DFT results

a free pair of neutral zirconium and indium atoms (spin treatment: unrestricted, state: lowest found) was studied in scalar-relativistic r²SCAN, where its expectation value of S² (2.2 Å apart) equals 8.76, its expectation value of S² (2.4 Å apart) equals 8.76 and its expectation value of S² (2.6 Å apart) equals 8.76.